Simulation summary

DFT (PBEsol) predicts that Sn5PbS2Se4 [C2/m] has a mean interatomic distance between lead and its 6 nearest neighbouring atoms of 3.008 Å and a mean interatomic distance between tin and its 6 nearest neighbouring atoms of 2.942 Å.